HSE06 on r2SCAN geometries run on a-InGaZnO4 cooled at a rate of 270 × 10¹² K/s, In atom (neighbours O at 2.03, 2.13, 2.14, 2.14 and 2.59 Å; nearest metal In at 3.15 Å; 5.29 Å from the defect) at an O vacancy holding one H (charge 0; as H on metal; the missing O was bonded to 2 In, 1 Ga and 1 Zn; nearest metals Ga at 1.8 Å, Zn at 1.8 Å, In at 2.3 Å, In at 3.5 Å and In at 3.6 Å) (remark: not checked against measurements; a learned potential made the glass; this method's Ga and In couplings were 30 to 70% too small in two measured radicals; the isotropic part lacks core polarization; this form is never the stable one in HSE06) finished: Fermi contact term for ¹¹⁵In = 301 MHz, ¹¹⁵In hyperfine coupling tensor principal component (smallest in magnitude) = 280 MHz, principal hyperfine parameter Aii of ¹¹⁵In (second largest in magnitude) = 284 MHz, principal hyperfine parameter Aii of ¹¹⁵In (largest in magnitude) = 339 MHz
r²SCAN run on amorphous indium gallium oxide with an atomic In:Ga ratio of 2:1, In atom (neighbours O at 2.02, 2.08, 2.09, 2.11 and 2.20 Å; nearest metal In at 3.08 Å; 5.28 Å from the defect) at an O vacancy (charge +1; the missing O was bonded to 2 In and 2 Ga; nearest metals Ga at 1.8 Å, In at 2.5 Å, Ga at 2.6 Å, In at 2.8 Å and Ga at 3.4 Å) (remark: not checked against measurements; a learned potential made the glass; it may ionize in a larger cell; this method's Ga and In couplings were 30 to 70% too small in two measured radicals; the isotropic part lacks core polarization; this form is never the stable one in HSE06) finished: Fermi contact term for ¹¹⁵In = 131 MHz, ¹¹⁵In hyperfine coupling tensor principal component (smallest in magnitude) = 126 MHz, principal hyperfine parameter Aii of ¹¹⁵In (second largest in magnitude) = 126 MHz, principal hyperfine parameter Aii of ¹¹⁵In (largest in magnitude) = 140 MHz
r²SCAN run on amorphous indium zinc oxide with an atomic In:Zn ratio of 5:1, In atom (neighbours O at 2.08, 2.11, 2.12, 2.22 and 2.24 Å; nearest metal In at 3.27 Å; 4.89 Å from the defect) at an O vacancy (charge +1; the missing O was bonded to 3 In and 1 Zn; nearest metals In at 1.7 Å, Zn at 2.4 Å, In at 2.7 Å, In at 2.9 Å and In at 2.9 Å) (remark: not checked against measurements; a learned potential made the glass; it may ionize in a larger cell; this method's Ga and In couplings were 30 to 70% too small in two measured radicals; the isotropic part lacks core polarization; this form is never the stable one in HSE06) finished: Fermi contact term for ¹¹⁵In = 211 MHz, ¹¹⁵In hyperfine coupling tensor principal component (smallest in magnitude) = 208 MHz, principal hyperfine parameter Aii of ¹¹⁵In (second largest in magnitude) = 208 MHz, principal hyperfine parameter Aii of ¹¹⁵In (largest in magnitude) = 217 MHz
LAK on r2SCAN geometries run on amorphous indium gallium oxide with an atomic In:Ga ratio of 1:1, In atom (neighbours O at 2.10, 2.19, 2.23, 2.27, 2.31, 2.49 and 2.62 Å; nearest metal Ga at 3.13 Å; 4.01 Å from the defect) at an O vacancy (charge +1; the missing O was bonded to 2 In and 1 Ga; nearest metals Ga at 2.0 Å, In at 2.1 Å, In at 2.2 Å, Ga at 3.7 Å and In at 3.7 Å) (remark: not checked against measurements; a learned potential made the glass; the isotropic part lacks core polarization; this form is never the stable one in HSE06) finished: Fermi contact term for ¹¹⁵In = 71.0 MHz, ¹¹⁵In hyperfine coupling tensor principal component (smallest in magnitude) = 70.0 MHz, principal hyperfine parameter Aii of ¹¹⁵In (second largest in magnitude) = 71.0 MHz, principal hyperfine parameter Aii of ¹¹⁵In (largest in magnitude) = 72.0 MHz
LAK on r2SCAN geometries run on amorphous In-Ga-Zn-O (In:Ga:Zn = 1:1:2), In atom (neighbours O at 2.06, 2.09 and 2.09 Å; nearest metal Zn at 3.05 Å; 1.82 Å from the defect) with the most spin in its sphere at an O vacancy (charge +1; the missing O was bonded to 1 In, 1 Ga and 2 Zn; nearest metals In at 1.8 Å, Zn at 2.4 Å, Zn at 2.4 Å, Ga at 2.7 Å and Zn at 3.4 Å) (remark: not checked against measurements; a learned potential made the glass; the isotropic part lacks core polarization; this form is never the stable one in HSE06) finished: Fermi contact term for ¹¹⁵In = 4709 MHz, ¹¹⁵In hyperfine coupling tensor principal component (smallest in magnitude) = 4596 MHz, principal hyperfine parameter Aii of ¹¹⁵In (second largest in magnitude) = 4598 MHz, principal hyperfine parameter Aii of ¹¹⁵In (largest in magnitude) = 4934 MHz
LAK on r2SCAN geometries run on amorphous In-Ga-Zn oxide (In:Ga:Zn = 3:1:1), In atom (neighbours O at 2.11, 2.11, 2.18, 2.21 and 2.31 Å; nearest metal Zn at 3.07 Å; 1.97 Å from the defect) with the most spin in its sphere at an O vacancy (charge +1; the missing O was bonded to 3 In; nearest metals In at 2.0 Å, In at 2.1 Å, In at 2.3 Å, In at 3.3 Å and Ga at 3.6 Å) (remark: not checked against measurements; a learned potential made the glass; it may ionize in a larger cell; the isotropic part lacks core polarization; this form is never the stable one in HSE06) finished: Fermi contact term for ¹¹⁵In = 1245 MHz, ¹¹⁵In hyperfine coupling tensor principal component (smallest in magnitude) = 1200 MHz, principal hyperfine parameter Aii of ¹¹⁵In (second largest in magnitude) = 1205 MHz, principal hyperfine parameter Aii of ¹¹⁵In (largest in magnitude) = 1330 MHz
r²SCAN run on amorphous In-Ga-Zn-O (In:Ga:Zn = 1:2:1), In atom (neighbours O at 2.16, 2.20, 2.21, 2.24, 2.32 and 2.34 Å; nearest metal Ga at 3.06 Å; 2.68 Å from the defect) at an O vacancy holding one H (charge 0; as H on metal; the missing O was bonded to 1 In and 2 Ga; nearest metals In at 1.7 Å, Ga at 1.8 Å, In at 2.7 Å, Ga at 2.8 Å and Ga at 3.3 Å) (remark: not checked against measurements; a learned potential made the glass; it may ionize in a larger cell; this method's Ga and In couplings were 30 to 70% too small in two measured radicals; the isotropic part lacks core polarization; this form is never the stable one in HSE06) finished: Fermi contact term for ¹¹⁵In = 167 MHz, ¹¹⁵In hyperfine coupling tensor principal component (smallest in magnitude) = 167 MHz, principal hyperfine parameter Aii of ¹¹⁵In (second largest in magnitude) = 167 MHz, principal hyperfine parameter Aii of ¹¹⁵In (largest in magnitude) = 168 MHz
HSE06 on r2SCAN geometries run on amorphous In-Ga-Zn oxide (In:Ga:Zn = 3:1:2), In atom (neighbours O at 2.05, 2.06, 2.10 and 2.15 Å; nearest metal Zn at 3.22 Å; 5.03 Å from the defect) at an O vacancy (charge +1; the missing O was bonded to 2 In and 1 Ga; nearest metals In at 1.9 Å, In at 2.1 Å, Ga at 2.3 Å, In at 3.3 Å and In at 3.7 Å) (remark: not checked against measurements; a learned potential made the glass; it may ionize in a larger cell; this method's Ga and In couplings were 30 to 70% too small in two measured radicals; the isotropic part lacks core polarization; this form is never the stable one in HSE06) finished: Fermi contact term for ¹¹⁵In = 61.8 MHz, ¹¹⁵In hyperfine coupling tensor principal component (smallest in magnitude) = 60.6 MHz, principal hyperfine parameter Aii of ¹¹⁵In (second largest in magnitude) = 61.0 MHz, principal hyperfine parameter Aii of ¹¹⁵In (largest in magnitude) = 63.7 MHz
HSE06 on r2SCAN geometries run on amorphous indium gallium oxide with an atomic In:Ga ratio of 1:2, In atom (neighbours O at 2.06, 2.11, 2.14, 2.16 and 2.22 Å; nearest metal In at 2.95 Å; 2.22 Å from the defect) at an O vacancy (charge +1; the missing O was bonded to 2 In and 2 Ga; nearest metals Ga at 1.8 Å, In at 2.1 Å, In at 2.2 Å, Ga at 2.5 Å and Ga at 3.8 Å) (remark: not checked against measurements; a learned potential made the glass; this method's Ga and In couplings were 30 to 70% too small in two measured radicals; the isotropic part lacks core polarization; this form is never the stable one in HSE06) finished: Fermi contact term for ¹¹⁵In = 112 MHz, ¹¹⁵In hyperfine coupling tensor principal component (smallest in magnitude) = 101 MHz, principal hyperfine parameter Aii of ¹¹⁵In (second largest in magnitude) = 102 MHz, principal hyperfine parameter Aii of ¹¹⁵In (largest in magnitude) = 133 MHz
HSE06 on r2SCAN geometries run on amorphous In-Ga-Zn-O (In:Ga:Zn = 5:1:3), In atom (neighbours O at 2.03, 2.12, 2.20, 2.22 and 2.25 Å; nearest metal Zn at 3.14 Å; 2.03 Å from the defect) at an O vacancy holding one H (charge 0; as H on metal; the missing O was bonded to 2 In, 1 Ga and 1 Zn; nearest metals In at 2.0 Å, In at 2.0 Å, In at 2.6 Å, In at 3.3 Å and Ga at 3.5 Å) (remark: not checked against measurements; a learned potential made the glass; the structure isn't a minimum in HSE06; it may ionize in a larger cell; this method's Ga and In couplings were 30 to 70% too small in two measured radicals; the isotropic part lacks core polarization; this form is never the stable one in HSE06) finished: Fermi contact term for ¹¹⁵In = 1007 MHz, ¹¹⁵In hyperfine coupling tensor principal component (smallest in magnitude) = 970 MHz, principal hyperfine parameter Aii of ¹¹⁵In (second largest in magnitude) = 972 MHz, principal hyperfine parameter Aii of ¹¹⁵In (largest in magnitude) = 1079 MHz
r²SCAN run on amorphous indium zinc oxide with an atomic In:Zn ratio of 1:3, In atom (neighbours O at 2.07, 2.11, 2.18 and 2.21 Å; nearest metal Zn at 3.12 Å; 1.87 Å from the defect) with the most spin in its sphere at an O vacancy (charge +1; the missing O was bonded to 1 In and 3 Zn; nearest metals In at 1.9 Å, Zn at 2.2 Å, Zn at 2.5 Å, Zn at 2.5 Å and In at 3.3 Å) (remark: not checked against measurements; a learned potential made the glass; it may ionize in a larger cell; this method's Ga and In couplings were 30 to 70% too small in two measured radicals; the isotropic part lacks core polarization; this form is never the stable one in HSE06) finished: Fermi contact term for ¹¹⁵In = 2850 MHz, ¹¹⁵In hyperfine coupling tensor principal component (smallest in magnitude) = 2792 MHz, principal hyperfine parameter Aii of ¹¹⁵In (second largest in magnitude) = 2793 MHz, principal hyperfine parameter Aii of ¹¹⁵In (largest in magnitude) = 2965 MHz
LAK on r2SCAN geometries run on amorphous In-Ga-Zn oxide (In:Ga:Zn = 5:1:6), In atom (neighbours O at 2.05, 2.11, 2.13 and 2.19 Å; nearest metal Zn at 2.73 Å; 2.05 Å from the defect) at an O vacancy (charge +1; the missing O was bonded to 2 In and 2 Zn; nearest metals Zn at 2.0 Å, In at 2.0 Å, In at 2.1 Å, Zn at 2.2 Å and Zn at 3.1 Å) (remark: not checked against measurements; a learned potential made the glass; it may ionize in a larger cell; the isotropic part lacks core polarization; this form is never the stable one in HSE06) finished: Fermi contact term for ¹¹⁵In = 1300 MHz, ¹¹⁵In hyperfine coupling tensor principal component (smallest in magnitude) = 1242 MHz, principal hyperfine parameter Aii of ¹¹⁵In (second largest in magnitude) = 1249 MHz, principal hyperfine parameter Aii of ¹¹⁵In (largest in magnitude) = 1409 MHz
LAK on r2SCAN geometries run on amorphous In-Ga-Zn oxide (In:Ga:Zn = 1:4:1), In atom (neighbours O at 2.10, 2.13, 2.14, 2.15 and 2.18 Å; nearest metal Ga at 2.98 Å; 7.6 Å from the defect) at an O vacancy holding one H (charge 0; as H on metal; the missing O was bonded to 1 In, 1 Ga and 2 Zn; nearest metals Zn at 1.7 Å, Zn at 1.9 Å, Ga at 2.2 Å, In at 2.4 Å and Ga at 3.5 Å) (remark: not checked against measurements; a learned potential made the glass; the isotropic part lacks core polarization; this form is never the stable one in HSE06) finished: Fermi contact term for ¹¹⁵In = 65.4 MHz, ¹¹⁵In hyperfine coupling tensor principal component (smallest in magnitude) = 62.5 MHz, principal hyperfine parameter Aii of ¹¹⁵In (second largest in magnitude) = 63.4 MHz, principal hyperfine parameter Aii of ¹¹⁵In (largest in magnitude) = 70.3 MHz
r²SCAN run on amorphous In-Ga-Zn-O (In:Ga:Zn = 1:1:4), In atom (neighbours O at 2.10, 2.14, 2.15, 2.16 and 2.36 Å; nearest metal In at 3.23 Å; 3.93 Å from the defect) at an O vacancy holding one H (charge 0; as H on metal; the missing O was bonded to 2 In and 2 Zn; nearest metals In at 1.9 Å, In at 2.2 Å, Zn at 2.3 Å, Zn at 2.5 Å and In at 3.5 Å) (remark: not checked against measurements; a learned potential made the glass; it may ionize in a larger cell; this method's Ga and In couplings were 30 to 70% too small in two measured radicals; the isotropic part lacks core polarization; this form is never the stable one in HSE06) finished: Fermi contact term for ¹¹⁵In = 57.9 MHz, ¹¹⁵In hyperfine coupling tensor principal component (smallest in magnitude) = 56.5 MHz, principal hyperfine parameter Aii of ¹¹⁵In (second largest in magnitude) = 56.8 MHz, principal hyperfine parameter Aii of ¹¹⁵In (largest in magnitude) = 60.5 MHz
r²SCAN run on am-In2O3, In atom (neighbours O at 2.05, 2.10, 2.13, 2.15 and 2.27 Å; nearest metal In at 3.15 Å; 4.4 Å from the defect) at an O vacancy (charge +1; the missing O was bonded to 3 In; nearest metals In at 1.9 Å, In at 2.0 Å, In at 2.9 Å, In at 3.6 Å and In at 3.7 Å) (remark: not checked against measurements; a learned potential made the glass; it may ionize in a larger cell; this method's Ga and In couplings were 30 to 70% too small in two measured radicals; the isotropic part lacks core polarization; this form is never the stable one in HSE06) finished: Fermi contact term for ¹¹⁵In = 125 MHz, ¹¹⁵In hyperfine coupling tensor principal component (smallest in magnitude) = 122 MHz, principal hyperfine parameter Aii of ¹¹⁵In (second largest in magnitude) = 122 MHz, principal hyperfine parameter Aii of ¹¹⁵In (largest in magnitude) = 132 MHz
r²SCAN run on amorphous indium zinc oxide with an atomic In:Zn ratio of 1:1, In atom (neighbours O at 2.04, 2.16, 2.31 and 2.41 Å; nearest metal Zn at 3.22 Å; 1.83 Å from the defect) with the most spin in its sphere at an O vacancy (charge +1; the missing O was bonded to 1 In and 3 Zn; nearest metals In at 1.8 Å, Zn at 1.9 Å, Zn at 2.2 Å, Zn at 2.6 Å and Zn at 3.3 Å) (remark: not checked against measurements; a learned potential made the glass; it may ionize in a larger cell; this method's Ga and In couplings were 30 to 70% too small in two measured radicals; the isotropic part lacks core polarization; this form is never the stable one in HSE06) finished: Fermi contact term for ¹¹⁵In = 3548 MHz, ¹¹⁵In hyperfine coupling tensor principal component (smallest in magnitude) = 3474 MHz, principal hyperfine parameter Aii of ¹¹⁵In (second largest in magnitude) = 3479 MHz, principal hyperfine parameter Aii of ¹¹⁵In (largest in magnitude) = 3691 MHz